First-principles data

With LDA, we obtain for YAgCuSi2 (I-4m2) a V/N of 16 Å³ per atom.

Calculations on ZnBeSe2 (I-42d) with PBEsol yield a V/N of 19 Å³ per atom.

Calculations on CaBiO2I (I4mm, tetragonal) with SOGGA11 yield a V/N of 22 Å³ per atom.

Calculations on Y2Pd2PBiO2 (P4mm, tetragonal) with r2SCAN yield a V/N of 19 Å³ per atom.

With PBEsol, we obtain for Ni3InSn2 (P6/mmm, hexagonal) (+3% biaxial strain parallel to (0001)) a V/N of 17 Å³ per atom.

With PBEsol, we obtain for AgAuTe2 (C2/m, monoclinic) a V/N of 25 Å³ per atom.

With r2SCAN, we obtain for Ag3Al2GaSe6 (C2, monoclinic) a V/N of 25 Å³ per atom.

Calculations on CrGa4 (Im-3m) with LDA yield a V/N of 17 Å³ per atom.

Calculations on PtF3 (R-3c) with HSE12s (remark: doubtful: it relaxed to a cell whose proportions differ from the given one's by over 8%) yield a V/N of 16 Å³ per atom.

Calculations on TiCuGeSi (P4/nmm, tetragonal) with MS-B86bl yield a V/N of 14 Å³ per atom.

Calculations on WRu2Ge (P4/mmm, tetragonal) with r2SCAN yield a V/N of 14 Å³ per atom.

Calculations on Mg2ScPd2 (C2/m, monoclinic) (+1.6% uniaxial strain parallel to [001]) with HISS+SOC (remark: doubtful: it relaxed to a cell whose proportions differ from the given one's by over 8%) yield a V/N of 18 Å³ per atom.

Calculations on La3Zn2Ga (P4/mmm) with BLYP yield a V/N of 28 Å³ per atom.

Calculations on TiNb2N3 (P6_3/mmc, hexagonal) with r2SCAN yield a V/N of 10 Å³ per atom.

Calculations on Cs3AuC4N4 (R3c, rhombohedral) with PBEsol yield a V/N of 25 Å³ per atom.

With rMS-RPBEl, we obtain for TiSiC2 (P6_3mc, hexagonal) a V/N of 12 Å³ per atom.